TASK predicts that ordered In0.5Al0.5P0.5Sb0.5 (space group Pmm2) (2 GPa) has a calculated band gap of 1.12 eV.

DFT-PBEsol gives Cu2ZrP2 (space group P-3m1) (+4.5% uniaxial strain along [0001], other dimensions held) a lowest optical phonon at the zone centre (negative if imaginary) of 105.0 cm⁻¹.